Computed values

A (100)-oriented surface of tetragonal ordered In0.8Al0.2P (I-4m2, No. 119) (8.2 Å slab) was studied in MGGAC, where its E_vac − E_VBM equals 5.9 eV.

Within HSE, a (100)-oriented surface of tetragonal CaCu2GeS4 (I-42m, No. 121) (11.6 Å slab) is found to have an E_vac − E_VBM of 5.8 eV.

Within r²SCAN, a (11-20)-oriented surface of trigonal HfTi2SiC4 (P3m1, No. 156) (5.0 Å slab) is found to have an E_vac − E_VBM of 3.9 eV.

Within HISS, a neutral molybdenum vacancy in a sheet of CoTeMoO6 (36 atoms/cell) (remark: not the ground state; doubtful) is found to have an E_vac − E_VBM of 8.5 eV.